DFT results

gas-phase dissociative electron attachment e⁻ + HfCpMe2 → HfMe2 + Cp⁻ / CCSD(T)//ωB97X-D3(BJ) (remark: not checked against measurements; the spin-orbit correction may lower a closed shell slightly too much) / thermochemical threshold energy at 0 K: 2.57 eV
wurtzite gallium mononitride [P63mc], pair made of As replacing N and a Ga vacancy, overall spin moment 0 μB when the defect charge is -1, 1 μB when it is -2 / HSE06 + one-dimensional multiphonon theory (remark: the same atoms are lower as another defect; one charge is never the lowest (negative U); such values missed their lab check badly, and real capture can be far faster) / direct multiphonon capture cross-section at 300 K (electron capture at charge -1): 7.6e-18 cm² / direct multiphonon capture cross-section at 150 K (electron capture at charge -1): 3.4e-18 cm² / direct multiphonon capture cross-section at 450 K (electron capture at charge -1): 9.9e-18 cm² / direct multiphonon capture coefficient at 300 K (electron capture at charge -1): 2e-10 cm³/s / activation energy of the capture cross-section near 300 K (electron capture at charge -1): 0.02 eV
aluminium [Fm-3m], [111] compression with full transverse and shear relaxation / RPBE (remark: not checked against measurements; in r2SCAN an instability sets in before the peak) / ideal compressive strength (first peak of the true stress): 12.8 GPa / engineering compressive strain at the peak stress: 14 %
monoclinic HfO2 [P21/c], C on O's site next to Ca on Hf's site, charge +2, at a 3-fold site of O, C1 symmetry, local vibrational mode: the highest of 2, mainly a stretch of O-C / DFT-r2SCAN / share of the mode's kinetic energy (on the defect's C): 0.61 / share of the mode's kinetic energy (on an O 1.29 Å from the defect's C): 0.36
non-crystalline SiO2 with 4.1 surface OH groups per square nanometer, reaction OH* + Si(nBu)(OH)3 → C4H11O3Si* + H2O (Si(nBu)(OH)3 = butyltrihydroxysilane), 1.45 nm² supercell, gas pressure 10 Pa / transition-state theory on r²SCAN+rVV10 (remark: this method missed its lab check on sticking probabilities; one patch of a glass that a learned potential made; the adsorbed and transition states count from slightly different forms of the surface; the reference surface relaxed to a lower form; the slab has a lower form; with estimated vibrations) / Arrhenius activation energy of the reaction from the adsorbed state (250 °C): 1.18 eV / log10 of the prefactor of the reaction from the adsorbed state in s⁻¹ (250 °C): 13.4 / log10 of the rate constant of the reaction from the adsorbed state in s⁻¹ (250 °C): 2.0
Si/Ag(111) (single adatom) / r²SCAN+rVV10 / distance to the nearest Ag atom (at its lowest site): 2.46 Å / height above the clean surface's outermost atom (at its lowest site): 1.75 Å / Bader charge (at its lowest site): 0.30 e / magnitude of its Hirshfeld spin moment (at its lowest site): 0.00 μB / energy in the hcp hollow less that in the fcc hollow: 0.060 eV
Hf(NEtMe)4 adsorbed on a free monolayer of WSe2, not dissociated, surface concentration 0.66E14 cm-2 / r²SCAN+rVV10 / deformation energy of the surface: 0.00 eV / deformation energy of the adsorbate: 0.11 eV / interaction energy of the deformed adsorbate and surface: -0.95 eV / nonlocal dispersion term of the adsorption energy: -0.74 eV
In5 cluster on Mo(110), lowest total energy among the structures sampled, no cluster-surface reaction / r²SCAN+rVV10 (remark: this method missed its lab check; a larger cell may hold a lower, longer shape) / binding energy per atom against isolated adatoms (positive if bound): 0.23 eV / energy to detach one atom as an isolated adatom: 0.27 eV / binding energy per atom against free atoms (positive if bound): 3.57 eV / energy to split into adsorbed clusters of 3 and 2 atoms: 0.39 eV
aqueous cleavage of the Si-O bond of Si(OH)2-O in the ring Si(OH)2O(SiH2O)2 (a cluster model of strained SiO2) by water, pure water, 3 explicit water molecules added, via the associative pathway / PBE0-D3(BJ)/SMD//B3LYP-D4 (remark: this method missed its lab check) / Gibbs energy barrier at 25 °C (largest rise from the reactants or any minimum reached first): 76.6 kJ/mol / log10 of the Eyring rate per bond in s⁻¹ (25 °C, in pure water): -0.6
non-polar Pbcn phase of HfO2 with 6.25% of the cations replaced by Sc and 1.56% of the O sites vacant for charge compensation, relaxed lattice parameters and positions (zero stress), one Hf30Sc2O63 SQS, no configurational averaging / DFT-r2SCAN (remark: not checked against measurements) / energy relative to the polar Pca21 phase: 40.4 meV per formula unit
Al2Lu [Fd-3m], Al vacancy / DFT-r2SCAN / relaxation volume (96-site supercell): -2.9 Å³
B interstitial located at the Sigma 11 (113)[1-10] symmetric tilt boundary in fluorite NiSi2, minimum-energy interstitial configuration, one solute per 0.72 nm² / DFT-r2SCAN (remark: not checked against measurements) / segregation energy from an interstitial site in bulk NiSi2 (negative if bound): -3.19 eV
clean Al0.25Ga0.75N (10-10), reaction NH3(g) → NH2* + H* (dissociative adsorption; NH2 goes to the Ga atom and H to the N atom) at two bonded surface atoms (bare Ga and bare N), surface supercell of 1.29 nm² / r²SCAN+rVV10 (remark: not checked against measurements; one random arrangement of the alloy; the adsorbed state is at another site) / adsorption energy before reaction (negative if bound): -2.02 eV
layered hexagonal (held flat) GaN with Mg on 25% of the cation sites and Si on 25% of the cation sites, stress-free, one quasi-random Ga24Mg12Si12N48 cell / r²SCAN+rVV10 (remark: not checked against measurements) / lattice constant a: 3.311 Å / lattice constant c: 4.451 Å
Ta(CH3)_ads + H_ads -> Ta_ads + CH4_ads on TaSi2(10-12) (Si-terminated) / rev-vdW-DF2 (remark: this method puts whole depositions too far uphill) / reaction energy (each species adsorbed separately): 0.64 eV
CH2CHCH2* dissociation to CH2CHCH* + H* on Si-terminated RhSi(011), a MnP-type structure indexed with b < a < c / optB88-vdW//rev-vdW-DF2 (remark: the same calculation in rev-vdW-DF2 missed its lab check) / activation barrier from the adsorbed reactant: 0.97 eV
gaseous ZrEtCl2, name: dichloro(ethyl)zirconium / ωB97M-V//ωB97X-D3(BJ) / change in the cation's energy on relaxing from the neutral's geometry: -0.14 eV
B19 PtMo, J ∥ [010] on (101), single crystal, Fuchs-Sondheimer-type diffuse surfaces with p = 0 / r²SCAN + a Boltzmann size-effect model (remark: not checked against measurements; its bulk resistivity comes from a calculation that missed its lab check) / square-wire resistivity at 295 K (5 nm wide): 20.6 μΩ cm / square-wire resistivity at 295 K (10 nm wide): 17.4 μΩ cm / square-wire resistivity at 295 K (20 nm wide): 15.5 μΩ cm
trifluoroacetylacetone (enol) adsorbed on bare Co(0001), not dissociated, surface concentration 1.19E14 cm-2 / rev-vdW-DF2 / shortest bond from adsorbate C to surface Co: 1.96 Å
LuSi [Cmcm], 0.2 at.% excess Si / r²SCAN + transition-state theory with r²SCAN vibrations (remark: this method missed its lab check on diffusion in compounds; a lower path may exist) / Arrhenius activation energy at 300 °C of the net-transport (not tracer) diffusivity of Si (along b): 2.44 eV / log10 of the net-transport (not tracer) diffusivity of Si in cm²/s at 100 °C (along b): -38.6 / log10 of the net-transport (not tracer) diffusivity of Si in cm²/s at 300 °C (along b): -27.1 / log10 of the net-transport (not tracer) diffusivity of Si in cm²/s at 400 °C (along b): -23.9 / prefactor of the net-transport (not tracer) diffusivity of Si (along b): 2e-06 cm²/s / activation volume of the net-transport (not tracer) diffusivity of Si (along b): 1.26 atomic volumes
an isolated pair of neutral Zr and Pt atoms, lowest electronic state found, spin-unrestricted / scalar-relativistic r²SCAN / net number of unpaired spins (0.4 Å apart): 2 / net number of unpaired spins (0.45 Å apart): 4 / net number of unpaired spins (0.5 Å apart): 4 / net number of unpaired spins (0.6 Å apart): 4 / net number of unpaired spins (0.8 Å apart): 2 / net number of unpaired spins (0.9 Å apart): 2
gaseous SbHCl⁻, singlet, anion of: chlorohydridoantimony / ωB97X-D3(BJ) / Hirshfeld charge on the Sb atom: -0.48 e / Hirshfeld charge on the H atom: -0.12 e / Hirshfeld charge on the Cl atom: -0.40 e
AlMo3 [Pm-3n], Cl bound to the Mo vacancy, Cl neighboring 3 Al and 6 Mo, vacancy creation included, reference states: Cl2(g) for added Cl, elemental molybdenum for removed Mo / RPBE on rescaled r²SCAN geometries (remark: not checked against measurements) / solution energy (without zero-point energy): 4.01 eV / solution energy (with zero-point energy from r2SCAN): 4.03 eV
a free-standing (001) film of 6 cation layers cut from θ (C2/m) Al2O3, indexed on a 11.8 × 2.9 × 5.6 Å cell, 2×1 cell, with 1 NH3 taken up on each face per 34 Å² cell / LDA on r²SCAN+rVV10 geometries (remark: not checked against measurements; sensitive to the arrangement of H) / magnitude of the difference between its faces' vacuum levels: 0.00 eV
the gas-phase reaction InMe2(OSiH3) → InMe(OSiH3) + Me / a collision-limit estimate on ωB97M(2)//PBE0-D3(BJ) (remark: not checked against measurements) / log10 of an upper bound on the high-pressure rate constant in s⁻¹ (200 °C): -11.2 / log10 of an upper bound on the high-pressure rate constant in s⁻¹ (300 °C): -6.1 / log10 of an upper bound on the high-pressure rate constant in s⁻¹ (400 °C): -2.5
B(CH3)3 + Si2H6 → CH3B(CH3)SiH3 + SiH3CH3 (silylation, gas phase) / transition-state theory with Eckart tunneling on ωB97M-V//ωB97X-D3(BJ) (remark: not checked against measurements) / log10 of the rate constant in cm³ molecule⁻¹ s⁻¹ (100 °C, high-pressure limit): -38.3 / log10 of the rate constant in cm³ molecule⁻¹ s⁻¹ (200 °C, high-pressure limit): -33.4 / log10 of the rate constant in cm³ molecule⁻¹ s⁻¹ (300 °C, high-pressure limit): -30.2 / log10 of the rate constant in cm³ molecule⁻¹ s⁻¹ (400 °C, high-pressure limit): -27.8
Si(100)-(2×1), with one H on each dimer atom, etch step (*Si)2(*SiH)Si(NH2) + HF(g) → (*Si)2SiF(NH2) + *SiH2 (HF breaking the Si-Si dimer bond), 1.18 nm² cell / rev-vdW-DF2//r²SCAN+rVV10 (remark: not checked against measurements) / adsorption energy before reaction (negative if bound): -0.56 eV / reaction energy (from the separated reactants to the product): -1.37 eV
gas-phase ion-pair formation e⁻ + SiH2(NHtBu)2 → SiH2(NHtBu)⁻ + NHtBu⁺ (rearranged) + e⁻ / B2GP-PLYP-D3(BJ)//ωB97X-D3(BJ) (remark: not checked against measurements) / thermochemical threshold energy at 0 K: 8.21 eV
interstitial H in amorphous Ga2O3, 180-atom sample no. 4 / r²SCAN + transition-state theory (remark: a learned potential made the glass; the activation energy is too high, to judge by measurements) / log10 of the defect's diffusivity in cm²/s (at 100 °C, Fermi level at the conduction band minimum, with trapping at charge -1): -16.6 / log10 of the defect's diffusivity in cm²/s (at 200 °C, Fermi level at the conduction band minimum, with trapping at charge -1): -13.6 / log10 of the defect's diffusivity in cm²/s (at 300 °C, Fermi level at the conduction band minimum, with trapping at charge -1): -11.6 / log10 of the defect's diffusivity in cm²/s (at 400 °C, Fermi level at the conduction band minimum, with trapping at charge -1): -10.2
ZrReSi [P-62m], r2SCAN structure / r²SCAN + SOC / product ρλ of resistivity and mean free path (constant mean free path, along a): 67.7 ×10⁻¹⁶ Ω m² / product ρλ of resistivity and mean free path (constant mean free path, along c): 19.4 ×10⁻¹⁶ Ω m² / product ρλ of resistivity and mean free path (constant mean free path, from the conductivity's mean over directions): 37.0 ×10⁻¹⁶ Ω m²
decomposition CH3NHC* → CH3NC* + H* over Ni-terminated δ-Ni2Si(100), indexed with b < a < c / rev-vdW-DF2 (remark: not checked against measurements) / reaction energy (each species adsorbed separately): -0.24 eV
first transition state in the aqueous cleavage of the Si-O bond of Si(OH)2F-OSiH3 (a cluster model of SiO2) by acid hydrolysis with H3O⁺, no further explicit waters, etchant at 1 mol/L, associative path; at this point: Si-O forms and H transfer / B3LYP-D4/C-PCM / Si-O distance (bond to the leaving group): 1.752 Å / magnitude of the imaginary frequency: 148 cm-1 / Si-O distance (forming bond): 2.232 Å / angle between the forming bond and the bond to the leaving group: 76 degrees